First-principles data

According to r2SCAN+rVV10, the (110) surface of indium aluminum nitride (In2AlN3) (Cmc2_1) has a surface energy of 1.98 J/m2.
According to DFT (r2SCAN), a neutral nitrogen vacancy (V(N)) in gamma-Nb4N3 has a change of the net moment by a vacancy of 0.00 μB.
At the r2SCAN+rVV10 level, a neutral hafnium vacancy (V(Hf)) in cesium silver hafnium selenide (CsAgHfSe3) (Cmcm) shows a change of the net moment by a vacancy of 0.00 μB.
According to DFT (r2SCAN), rubidium ruthenium sulfide (RbRu2S2) (I4/mmm) has a shear modulus of 41 GPa and a Young's modulus of 103 GPa.
According to DFT (r2SCAN), hafnium gallium carbide (Hf4GaC2) (Cmcm) has a formation energy of -0.83 eV/atom.
At the DFT (r2SCAN) level, double perovskite YNMO shows a formation energy of -2.86 eV/atom.
According to DFT (r2SCAN), the (123) surface of Ca3Zn3Ga8 (Immm) has a work function of 3.93 eV.
At the r2SCAN+rVV10 level, Ag3CdF6 (P21/c) shows an elongation of the equilibrium shape of 1.012, a flatness of the equilibrium shape of 1.16, a share of the equilibrium shape on its main form of face of 25 %, a mean surface energy of the equilibrium shape of 0.57 J/m² and a formation energy of a 5 nm particle of -1.522 eV per atom.